First-principles data

dissociative ionization of gaseous Sn(SH)3 by electron impact to give Sn(SH)2 + SH⁺ + 2 e⁻ | ωB97M-V//ωB97X-D3(BJ) (remark: not checked against measurements) | thermochemical threshold Eth(0 K) 11.65 eV
gas-phase ion-pair formation e⁻ + Hf(OiPr)3 → Hf(OiPr)2⁺ + OiPr⁻ + e⁻ | r2SCAN-D4//ωB97X-D3(BJ) (remark: not checked against measurements) | thermochemical threshold Eth(0 K) 9.13 eV
the gas-phase dissociative electron attachment e⁻ + SeCl(OMe) → Se(OMe)⁻ + Cl | B2GP-PLYP-D3(BJ)//ωB97X-D3(BJ) (remark: not checked against measurements) | thermochemical threshold Eth(0 K) 0.79 eV
Cl⁻ + InCl2⁺ ion-pair channel of gas-phase InCl3 under electron impact | B2GP-PLYP-D3(BJ)//ωB97X-D3(BJ) (remark: not checked against measurements) | thermochemical threshold Eth(0 K) 8.21 eV
gas-phase dissociative electron attachment e⁻ + Ti(NMe2)(OH)3 → Ti(OH)3 + NMe2⁻ | r2SCAN-D4//ωB97X-D3(BJ) (remark: not checked against measurements) | thermochemical threshold Eth(0 K) 2.68 eV
the gas-phase dissociative ionization e⁻ + InCl2(NHtBu) → InCl2⁺ + NHtBu + 2 e⁻ | PBE0-D3(BJ)//ωB97X-D3(BJ) (remark: not checked against measurements) | thermochemical threshold Eth(0 K) 10.72 eV
dissociative electron ionisation of an isolated CF3Cl molecule giving neutral CF2Cl, F⁺ and 2 outgoing electrons | PBE0-D3(BJ)//ωB97X-D3(BJ) | thermochemical threshold Eth(0 K) 22.52 eV
gas-phase dissociative ionization e⁻ + GeMe3(OMe) → GeMe2(OMe)⁺ + CH3 + 2 e⁻ | r2SCAN-D4//ωB97X-D3(BJ) (remark: not checked against measurements) | thermochemical threshold Eth(0 K) 9.51 eV
the gas-phase dissociative electron attachment e⁻ + RuCpH → RuCp⁻ + H | PBE0-D3(BJ)//ωB97X-D3(BJ) (remark: not checked against measurements; a ground state's spin is unsure) | thermochemical threshold Eth(0 K) 2.53 eV
dissociative electron attachment to gas-phase SnH(SiH3) forming SiH3⁻ and SnH | CCSD(T)//ωB97X-D3(BJ) (remark: not checked against measurements) | thermochemical threshold Eth(0 K) 0.78 eV
reaction MoCl5(NH2)(g) + e⁻ → MoCl4(NH2)⁺(g) + Cl(g) + 2e⁻ | B2GP-PLYP-D3(BJ)//ωB97X-D3(BJ) (remark: not checked against measurements) | thermochemical threshold Eth(0 K) 10.10 eV
the gas-phase dissociative ionization e⁻ + AlF(NH2) → AlF + NH2⁺ + 2 e⁻ | ωB97M-V//ωB97X-D3(BJ) (remark: not checked against measurements) | thermochemical threshold Eth(0 K) 13.26 eV